With optPBE-vdW, we obtain for the (100) surface of Rh8Sn [I4/mmm] (8.1 Å film) a work function of 4.66 eV.
With HSE06, we obtain for As substituting for B in CuBC4N4 [P-43m] (1 in 4) a theoretical widest gap near the Fermi level of 3.880 eV and a theoretical gap between filled and empty levels of 3.880 eV.
Calculations on a (112̄0)-oriented LaAuAsH surface [P3m1] (d_slab = 13.0 Å) with PBEsol+D3(BJ) (remark: doubtful: it includes the strain energy of another functional's geometry) yield a surface energy of 1.52 J/m².
Calculations on Ba2Al [C2/m] with PBEsol yield a volume of 45.4 Å³ per atom.